Calculated properties

potassium copper chromium chloride KCuCrCl₆ in C2; r²SCAN+U+rVV10; volume 25.2 Å³ per atom
Gd₄N₂SeS₂ in C2/m; r2SCAN; volume 22.6 Å³ per atom
Fe-Pd-Al compound Fe₂Pd₅Al in Pbam; r2SCAN; volume 14.2 Å³ per atom
Ca3Ag5Ga6 in Immm; r2SCAN; volume 20.1 Å³ per atom
Ta-Pt-Zn compound Ta₂Pt₉Zn in P4/mmm; r2SCAN; volume 15.4 Å³ per atom
Pd-Pt-Zn compound PdPt₂Zn₄ in I4/mmm; r2SCAN; volume 15.4 Å³ per atom
PdP₄F₁₂ in I4̄3m; r²SCAN+rVV10; volume 15.4 Å³ per atom
Sc-Pd-Zn-Al compound Sc₄Pd₂ZnAl in R3̄m; r2SCAN; volume 18.5 Å³ per atom
Ba-Y-Ag compound BaY₄Ag₅ in P4/mmm; r2SCAN; volume 25.4 Å³ per atom
Rb2K3CuAs2 in P63/mmc; r²SCAN+rVV10; volume 34.5 Å³ per atom
Sr-Pt-Zn compound SrPt₂Zn₂ in I4/mmm; r2SCAN; volume 19.7 Å³ per atom
Ba2Ag2ZnO2Se2 in I4/mmm; r2SCAN; volume 20.1 Å³ per atom
calcium iron boride CaFeB in P4/nmm; r²SCAN+rVV10; volume 17.6 Å³ per atom
calcium yttrium copper telluride CaYCuTe₃ in P2₁/m; r²SCAN+rVV10; volume 29.0 Å³ per atom
K₄P₂S₆·4H₂O in P2₁/c; r2SCAN; volume 16.9 Å³ per atom
aluminium monotelluride in Fmm2; r²SCAN+rVV10; volume 31.7 Å³ per atom